DFT (r2SCAN) predicts that AgGaLa$_3$ (Cmcm, No. 63) has a rigidity modulus of 18.4 GPa, a tensile modulus of 47.5 GPa, a transverse contraction ratio of 0.29, a D$_{calc}$ of 6.64 g/cm^3, an incompressibility K of 37.0 GPa and an elastic anisotropy index Aᵁ of 0.98. r²SCAN shifted to the HSE06 gap + spin-orbit coupling gives Bi$_2$Cl$_8$Hg$_3$S$_2$ (C2/m, No. 12) a refractive index extrapolated to infinite wavelength of 2.24, an electronic contribution to the dielectric constant of 5.04, a refractive index at a wavelength of 589 nm of 2.36, an optical anisotropy Δn in the long-wavelength limit of 0.087, a birefringence at 589 nm of 0.096 and an Abbe value of 14. DFT (r2SCAN) gives Cr2AlC (R-3m) an unscreened plasma frequency of 1.45 eV, a √⟨v_F²⟩ of 1.89 ×10⁵ m/s, a ρ$_{0λ}$ product of 48.9 ×10⁻¹⁶ Ω m², a minimum plasma frequency of 0.98 eV, a maximum Drude plasma frequency of 1.64 eV and a figure of merit ρλ along the optimal transport axis of 39.5 ×10⁻¹⁶ Ω m². DFT (r2SCAN) gives NaGd(SO$_4$)$_2$·H$_2$O (P3$_2$21, No. 154) an avg. Bader charge (Na) of 0.91 e, an avg. Bader charge (Gd) of 2.33 e, an avg. Bader charge (H) of 0.63 e, an avg. Bader charge (S) of 4.09 e and an avg. Bader charge (O) of -1.41 e. r²SCAN+U gives CrF$_5$Sr (P2$_1$/c, No. 14) a mean atomic volume of 15 Å3/atom. hybrid DFT (HSE06) predicts that Cr$_2$Se$_4$Tl (P2/m, No. 10) has a theoretical VBM–CBM gap of 0.0 eV. r²SCAN+rVV10 gives Eu2GeSe4 (P21) a Se 4p orbital occupancy per atom of 4.5 and an occupied Se 4p band center relative to the valence band maximum of -3.66 eV. r²SCAN+U predicts that Ba$_2$CsNpO$_5$ (Immm, No. 71) has an E$_f$ of -3.0 eV atom⁻¹.